Q: What does HSE give for a pair made of Hf at the La position and Hf at the La position in hexagonal lanthana (P-3m1, #164) (charge -1, spin 1/2, about C1 symmetry, nucleus: La with 7 O at 2.37 to 3.10 Å, with the most spin) (remark: this charge is never the stable one; the cell is far too small for this state; the isotropic part lacks core polarization)?
A: The smallest-magnitude principal value of the ¹³⁹La hyperfine tensor is 46.1 MHz, the principal ¹³⁹La hyperfine coupling of second-largest magnitude is 46.8 MHz and the largest-magnitude principal value of the HFC tensor A(¹³⁹La) is 69.7 MHz.